Calculated properties

[AM05] Rh3MnSc2(10-10) surface [P-3m1], thickness t = 11.5 Å (remark: doubtful: it includes the strain energy of another functional's geometry): surface formation energy = 2.20 J/m^2
[LDA] LT-PtTiGe, Y substitutional on Ti, 1/8 substitution: calculated maximum gap around the Fermi energy = 0.752 eV, calculated electronic gap between occupied and empty levels = 0.000 eV
[SCAN+rVV10] I [Cmcm], Te substituting for I (site 2 of 2), 1 in 32: net magnetic moment of the simulation cell (spin only) = 0.999 Bohr magnetons, maximum atom-resolved spin moment = 0.370 Bohr magnetons
[r²SCAN] HgCd4S3Se2(010) surface [R3m], thickness t = 8.4 Å: surface formation energy = 0.35 J/m^2
[r²SCAN] SnNiSb [Pmn2_1]: a = 3.504 angstrom, unit-cell edge length b = 5.469 angstrom, cell length c = 6.505 angstrom, density = 7.969 g/cm^3, ⟨dNN⟩ = 2.550 angstrom, minimum atomic pair distance r_min = 2.532 angstrom
[r2SCAN+D3(BJ)] Hf3SnSSe7 [P3m1], neutral Sn-on-Hf antisite (site 3 of 3), 36-atom cell: mean radial shift ⟨Δr⟩ of the defect's first neighbours (negative if inward) = 0.037 angstrom, max. displacement of host atoms = 0.039 angstrom
[HSE06] Pd4Pt2Y2B [I4/mmm]: N(E) within ~0.4 eV of EF = 0.297 states/eV per atom
[mBEEF] Rb2HgGeSe4 [I-4]: electron effective mass = 0.40 m_e
[MACE-MPA-0 (machine-learned potential)] YLu2Ni3In3 [Amm2]: isotropic shear modulus μ (Hill approximation) = 37.30 GPa, Young's modulus E in the Hill approximation = 97.47 GPa, maximum zone-centre phonon frequency ω_max of the modelled cell = 179.6 cm-1, mixing enthalpy with respect to P-62m YNiIn and P-62m LuNiIn = 0.426 meV per atom, ν_VRH = 0.307, isotropic aggregate VP = 3.872 km/s
[MACE-MPA-0 (machine-learned potential)] Ag3Cd2BiO6 [C2/m]: V/N = 16.6 Å3/atom
[r²SCAN] B1 CdO, Ge substitutional on Cd, 1/16 substitution: N(E) within ~0.4 eV of EF = 0.061 states/eV per atom
[HSEsol] D019 PtCo3(0001) surface [P6_3/mmc], thickness t = 4.1 Å: N(E) within ~0.2 eV of EF = 0.351 states/eV per atom, near-EF spin polarization = -40.75 %, maximum atom-resolved spin moment = 2.207 Bohr magnetons
[r²SCAN] Au3Ag [I4/mmm], (100) surface, 8.1 Å film: ⟨dNN⟩ = 2.861 angstrom, distance between the top and bottom atomic planes of the slab = 6.173 angstrom, minimum atomic pair distance r_min = 2.850 angstrom
[LDA] Al2BaGe2(100) surface [I4/mmm], thickness t = 8.5 Å: E_vac − EF = 4.16 eV
[PBEsol+U] B20 RuSi, Fe substitutional on Si, 1/16 substitution: calculated electronic gap between occupied and empty levels = 0.000 eV
[optPBE-vdW] Ga4In3Sb7 [P1], neutral Sb self-interstitial, vs. pure elements, 28 atoms/cell (remark: doubtful: it includes the strain energy of another functional's geometry): E_form = 3.06 eV
[LDA] SrSeO3(100) surface [P2_1/m], thickness t = 4.2 Å: IP = 5.81 eV
[PBEsol] FeCo5 [P-62m], Zn substituting for Co (next to 10 Co and 2 Fe), 1 in 30: N(E) within ~0.4 eV of EF = 1.210 states/eV per atom, near-EF spin polarization = -33.12 %, maximum atom-resolved spin moment = 2.424 Bohr magnetons
[optB88-vdW] Si6Ge5Sn [Pm], neutral Si vacancy (site 1 of 6), 24-atom cell, from the pure elements (remark: doubtful: it includes the strain energy of another functional's geometry): E_form = 2.09 eV
[TASK] Au6RhZr2(001) surface [C2/m], thickness t = 12.5 Å: E_vac − EF = 4.40 eV
[PBEsol] Zn4Cd4S3Se5 [P3m1], Mg substitutional on Zn (site 2 of 4), 1/12 substitution: calculated maximum gap around the Fermi energy = 0.753 eV, calculated electronic gap between occupied and empty levels = 0.753 eV
[HISS+SOC] Au2RhNb2(110) surface [Immm], thickness t = 9.3 Å: N(E) within ~0.2 eV of EF = 0.562 states/eV per atom
[PBEsol] zinc-blende InP [F-43m], neutral In vacancy, 32-atom cell (remark: doubtful: the moment doesn't fit the electron count, so bands are partly filled on this k-mesh): calculated maximum gap around the Fermi energy = 0.526 eV, calculated electronic gap between occupied and empty levels = 0.000 eV; vs measured: undoped InP (cubic (-43m), F-43m): band gap = 1.35 eV
[r²SCAN] Bi2Na5Cs(11-20) surface [P3m1], thickness t = 13.6 Å: IP = 3.11 eV
[PET-OMAD-S (machine-learned potential)] Hf2Ge(101) surface [I4/mcm], thickness t = 4.1 Å: surface formation energy = 2.01 J/m^2
[r²SCAN] Sc5PSe4(100) surface [I4/m], thickness t = 4.3 Å: ⟨dNN⟩ = 2.575 angstrom, distance between the top and bottom atomic planes of the slab = 3.943 angstrom, minimum atomic pair distance r_min = 2.534 angstrom
[HSE12s] Al3Ga2Zr(001) surface [C2/c], thickness t = 15.6 Å: N(E) within ~0.2 eV of EF = 0.239 states/eV per atom
[PET-OMat-S (machine-learned potential)] Bi3Ga3Zr10 [P-62m]: elastic constant C44 = 34.74 GPa, ν_VRH = 0.325
[mBEEF] Sn2CaRb2Se4(010) surface [C2/m], thickness t = 8.3 Å: IP = 4.49 eV
[rVV10] MoTi3S4Se2Te2 [Cm]: formation energy from the elements = -0.90 eV per atom
[HSE06] SnGaInZnN4 [Pm]: calculated band-gap energy = 0.66 eV
[HSE06] PtAgCu6 [P4/mmm]: N(E) within ~0.4 eV of EF = 0.183 states/eV per atom